Simulation summary

Q: What does DFT (PBE) give for monoclinic ScInAl2N4 [Pm]?
A: The E_form is -1.00 eV atom⁻¹.

Task: estimate the DFT (PBEsol) result for rhombohedral Li2Ag [R3m] (remark: doubtful: it includes the strain energy of another functional's geometry).
Answer: E_form -0.08 eV atom⁻¹

Task: estimate the PBE+D3(BJ) result for triclinic MgZn3Si4N8 [P1] (remark: doubtful: it includes the strain energy of another functional's geometry).
Answer: E_form -0.93 eV atom⁻¹

Task: estimate the DFT (PBEsol) result for hexagonal LuThAl6 [P-6m2].
Answer: E_form -0.38 eV atom⁻¹